First-principles data

crystal	case	functional	remark	migration barrier (in all three dimensions) [eV]
zinc-blende BN	P hopping between interstitial positions, charge state -1	CCSD(T) embedded in RPA+	The r2SCAN search in the smaller supercell gave a path whose top lies 0.3 eV above this path's highest saddle in that same cell; this method missed its lab check	5.69